First-principles data

crystal, system, functional, remark, segregation energy from its most stable site in bulk Cu (negative if bound) (most stable site) [eV]
Mn at the Σ27 (115)[1-10] symmetric tilt grain boundary in fcc Cu, 1.0 solute atoms/nm², PBEsol, the same calculation in r2SCAN missed its lab check; may depend on the cell's size, -0.19